Calculated properties

When a neutral Se vacancy (next to 2 Ti and 1 V) in a sheet of HfTiVSe6 (27-atom cell, from the pure elements) is calculated with r2SCAN meta-GGA, the formation energy is 1.2 eV.
When the (11-20) surface of Ru2CoCu (P-6m2) (6.5 Å film) is calculated with r2SCAN meta-GGA, the electronic density of states near the Fermi level (within about 0.2 eV) is 1.000 states/eV per atom, the spin polarisation in the vicinity of the Fermi level is 2.10 % and the largest atomic spin magnetic moment is 2.074 μ_B.
We ran HSE06 hybrid DFT on NbSn2 (Fddd, no. 70) and found that its theoretical band-gap energy is 0.0 eV. Measurements on it find a band gap of 0 eV (a metal, no gap).
We ran HSE06 hybrid DFT on the (110) surface of Ti2Ru (Cmcm) (8.9 Å film) (remark: doubtful: it includes the strain energy of another functional's geometry) and found that its surface energy is 2.7 J/m².
We ran HSE12s on the (010) surface of Zr2TiC2 (C2/m) (4.7 Å film) (remark: doubtful: it includes the strain energy of another functional's geometry) and found that its surface energy is 1.8 J/m².
We ran r2SCAN+rVV10 on BaCoO3(100) surface (Cmcm, no. 63) (5.7 Å slab) and found that its largest atomic spin magnetic moment is 2.001 μ_B.
When Cd8SeTe7 (Pmm2, no. 25) is calculated with DFT-LDA, the hole effective mass (harmonic mean over directions) is 0.103 m_e.
When Sc4CTeS (Imma, no. 74) is calculated with DFT (PBEsol), the E_f is -1.0 eV atom⁻¹.